Computed values

When PdPtBe [P4/mmm] (element: Pd) is calculated with r2SCAN, with a core hole, the site-averaged palladium 3d5/2 XPS binding energy calculated with a core hole is 335.93 eV and the maximum Pd 3d5/2 BE difference between sites is 1.43 eV.